First-principles data

Formula  Space group  Case  Functional  Remark  Result
one Au atom on substrate-free monolayer 1H-WS2 with a W-centred vacancy including three of its first-shell S atoms (cut from the top face)  -  -  HSE06+rVV10 on r2SCAN+rVV10 geometries  the same calculation in r2SCAN+rVV10 missed its lab check  binding energy (at its deepest site, against the free atom, positive if bound) 3.32 eV; energy relative to the free atom (at the transition state for passing through) -2.68 eV; energy relative to an adatom on the pristine sheet (at its deepest site) -2.59 eV; energy relative to an adatom on the pristine sheet (at the transition state for passing through) -1.95 eV
one Nb atom on a perfect, vacancy-free 1T-SnS2 ML sheet (freestanding)  -  -  r2SCAN+rVV10  this method missed its lab check; may not be converged  binding energy (at its deepest site, against the free atom, positive if bound) 7.53 eV; energy relative to the free atom (at the transition state for passing through) -3.61 eV; energy relative to bulk Nb (at its deepest site) -0.77 eV; energy relative to bulk Nb (at the transition state for passing through) 3.15 eV
Re adatom on freestanding h-BN monolayer with one missing hexagonal ring (six atoms)  -  -  HSE06+rVV10 on r2SCAN+rVV10 geometries  the same calculation in r2SCAN+rVV10 missed its lab check; a second code binds it more weakly  binding energy (at its deepest site, against the free atom, positive if bound) 6.17 eV
one Na atom on free-standing nanoporous graphene with a pore made by removing one carbon hexagon, its 6 rim atoms replaced by O  -  -  rev-vdW-DF2 on r2SCAN+rVV10 geometries  the same calculation in r2SCAN+rVV10 missed its lab check  binding energy (at its deepest site, against the free atom, positive if bound) 1.73 eV; energy relative to an adatom on the pristine sheet (at its deepest site) -1.02 eV
one Sn atom on free-standing pristine monolayer 1T-HfSe2  -  -  r2SCAN+rVV10  this method missed its lab check; may not be converged  binding energy (at its deepest site, against the free atom, positive if bound) 1.94 eV; energy relative to the free atom (at the transition state for passing through) 1.56 eV; energy relative to bulk Sn (at its deepest site) 1.45 eV; energy relative to bulk Sn (at the transition state for passing through) 4.95 eV
single In atom on freestanding graphene with a divacancy reconstructed into three pentagons and three heptagons  -  -  HSE06+rVV10 on r2SCAN+rVV10 geometries  the same calculation in r2SCAN+rVV10 missed its lab check  binding energy (at its deepest site, against the free atom, positive if bound) 2.45 eV; energy relative to the free atom (at the transition state for passing through) 4.88 eV; energy relative to an adatom on the pristine sheet (at its deepest site) -1.51 eV; energy relative to an adatom on the pristine sheet (at the transition state for passing through) 5.82 eV
one Co atom on a perfect, vacancy-free 1H-NbS2 ML sheet (freestanding)  -  -  rev-vdW-DF2  the same calculation in r2SCAN+rVV10 missed its lab check  binding energy (at its deepest site, against the free atom, positive if bound) 4.61 eV; energy relative to the free atom (at the transition state for passing through) -2.68 eV; energy relative to bulk Co (at its deepest site) 0.56 eV; energy relative to bulk Co (at the transition state for passing through) 2.49 eV
one copper atom on free-standing monolayer 1H-MoTe2 with oxygen in place of one tellurium of the upper face  -  -  RPBE on r2SCAN+rVV10 geometries  the same calculation in r2SCAN+rVV10 missed its lab check  binding energy (at its deepest site, against the free atom, positive if bound) 0.75 eV; energy relative to the free atom (at the transition state for passing through) 0.20 eV; energy relative to an adatom on the pristine sheet (at its deepest site) 0.01 eV; energy relative to an adatom on the pristine sheet (at the transition state for passing through) 0.96 eV
Cu  Fm-3m  Zr-N pair (Zr on Cu's site and interstitial N), 108-site supercell, 1.99 Å apart, sharing 4 host neighbours, N beside 5 Cu  DFT-r2SCAN  not checked against measurements  binding energy (positive if they attract) 1.145 eV
one Mg atom on free-standing monolayer 1H-TaS2 with O in place of one S of the upper face  -  -  r2SCAN+rVV10 on rev-vdW-DF2 geometries  this method missed its lab check; noisy, as this method makes the sheet falsely magnetic  binding energy (at its deepest site, against the free atom, positive if bound) 3.19 eV; energy relative to the free atom (at the transition state for passing through) 0.62 eV; energy relative to an adatom on the pristine sheet (at its deepest site) -0.52 eV; energy relative to an adatom on the pristine sheet (at the transition state for passing through) 3.29 eV
isolated Se atom on suspended monolayer h-BN with one B monovacancy  -  -  HSE06-D3(BJ) on r2SCAN+rVV10 geometries  barely checked against measurements  binding energy (at its deepest site, against the free atom, positive if bound) 5.93 eV; energy relative to an adatom on the pristine sheet (at its deepest site) -5.45 eV
Mg single atom + V_Se(top) in free-standing 1T-HfSe2 monolayer  -  -  RPBE on r2SCAN+rVV10 geometries  the same calculation in r2SCAN+rVV10 missed its lab check  binding energy (at its deepest site, against the free atom, positive if bound) 1.12 eV; energy relative to an adatom on the pristine sheet (at its deepest site) -0.33 eV